formula & theory & remark & result \\
\hline
CaSnF$_{6}$(01-12) deposited on ferroelectric orthorhombic hafnium oxide (210) & r2SCAN+rVV10 with HSE06 band edges & - & VBM of CaSnF$_{6}$ relative to HfO$_{2}$ -3.34 eV; CBM of CaSnF$_{6}$ relative to HfO$_{2}$ -1.41 eV \\
LiAlSi(110) deposited on RbHoSe$_{2}$(10-14) & r2SCAN+rVV10 with HSE06 band edges & 4f levels left out & VBM of LiAlSi relative to RbHoSe$_{2}$ 1.53 eV; CBM of LiAlSi relative to RbHoSe$_{2}$ -0.571 eV \\
F-43m GaAs(100) on I-4 ZnGa2Se4(100) & r2SCAN+rVV10 with HSE06 band edges & - & VBM of GaAs relative to ZnGa$_{2}$Se$_{4}$ 0.753 eV; CBM of GaAs relative to ZnGa$_{2}$Se$_{4}$ -0.369 eV \\
cadmium telluride (110) deposited on neodymium oxyselenide (01-11) & r2SCAN+rVV10 with HSE06 band edges & 4f levels left out & VBM of CdTe relative to Nd$_{2}$O$_{2}$Se 0.607 eV; CBM of CdTe relative to Nd$_{2}$O$_{2}$Se -1.08 eV \\
indium(I) iodide (010) deposited on barium fluoride (110) & r2SCAN+rVV10 with HSE06 band edges & - & VBM of InI relative to BaF$_{2}$ 4.81 eV; CBM of InI relative to BaF$_{2}$ -2.61 eV \\
barium fluoride (110) deposited on calcium selenide (100), lattice match 2 & r2SCAN+rVV10 with HSE06 band edges & - & VBM of BaF$_{2}$ relative to CaSe -4.71 eV; CBM of BaF$_{2}$ relative to CaSe 1.28 eV \\
Sr$_{2}$Sn(001) deposited on BST50(110) [perovskite (100)] & r2SCAN+rVV10 with HSE06 band edges & - & VBM of Sr$_{2}$Sn relative to BaSrTi$_{2}$O$_{6}$ 3.20 eV; CBM of Sr$_{2}$Sn relative to BaSrTi$_{2}$O$_{6}$ 0.427 eV \\
Pcca BiGaO3(001) on F-43m GaP(110) & r2SCAN+rVV10 with HSE06 band edges & - & VBM of BiGaO$_{3}$ relative to GaP -1.77 eV; CBM of BiGaO$_{3}$ relative to GaP -1.05 eV \\
P63/m PrBr3(10-10) on P-3c1 Mg4Ta2O9(0001) & r2SCAN+rVV10 with HSE06 band edges & 4f levels left out & VBM of PrBr$_{3}$ relative to Mg$_{4}$Ta$_{2}$O$_{9}$ -0.941 eV; CBM of PrBr$_{3}$ relative to Mg$_{4}$Ta$_{2}$O$_{9}$ -2.52 eV \\
rubidium oxide (110) deposited on silicon(111), lattice match 2 & r2SCAN+rVV10 with HSE06 band edges & - & VBM of Rb$_{2}$O relative to Si -1.58 eV; CBM of Rb$_{2}$O relative to Si 0.0468 eV \\
Pnma Ca2Ge(100) on R-3m Ba2PCl(10-14) & r2SCAN+rVV10 with HSE06 band edges & - & VBM of Ca$_{2}$Ge relative to Ba$_{2}$PCl 1.12 eV; CBM of Ca$_{2}$Ge relative to Ba$_{2}$PCl -0.000295 eV \\
R-3m MgCN2(01-12) on P63/mmc BaAgSb(10-12) & r2SCAN+rVV10 with HSE06 band edges & - & VBM of MgCN$_{2}$ relative to BaAgSb -3.28 eV; CBM of MgCN$_{2}$ relative to BaAgSb 1.39 eV \\
tetragonal zirconia(100) deposited on silica(100) (P4$_{1}$2$_{1}$2), lattice match 2 & r2SCAN+rVV10 with HSE06 band edges & - & VBM of ZrO$_{2}$ relative to SiO$_{2}$ -0.167 eV; CBM of ZrO$_{2}$ relative to SiO$_{2}$ -2.03 eV \\
rubidium oxide (111) deposited on tin disulfide (0001) & r2SCAN+rVV10 with HSE06 band edges & - & VBM of Rb$_{2}$O relative to SnS$_{2}$ 1.27 eV; CBM of Rb$_{2}$O relative to SnS$_{2}$ 1.74 eV \\
beryllium oxide (10-10) deposited on sodium fluoride (100), lattice match 2 & r2SCAN+rVV10 with HSE06 band edges & - & VBM of BeO relative to NaF 2.28 eV; CBM of BeO relative to NaF 3.04 eV \\
I4/mmm Ba4Sb2O(001) on Immm Na2PtO2(011) & r2SCAN+rVV10 with HSE06 band edges & - & VBM of Ba$_{4}$Sb$_{2}$O relative to Na$_{2}$PtO$_{2}$ 1.66 eV; CBM of Ba$_{4}$Sb$_{2}$O relative to Na$_{2}$PtO$_{2}$ -0.572 eV \\